Calculated properties

At the PBE0-D3(BJ) level, gaseous [Ca(acac)2]2 (acac: acetylacetonato) shows a shortest Ca-O bond in the coordination sphere of the central atom of 2.248 angstrom, a maximum centre–ligand Ca–O bond distance of 2.435 angstrom, an intrinsic atomic orbital charge on the central Ca of 1.77 e, a QTAIM atomic charge q(Ca) at the central atom of 1.66 e and a spacing between the two central atoms of 3.345 angstrom.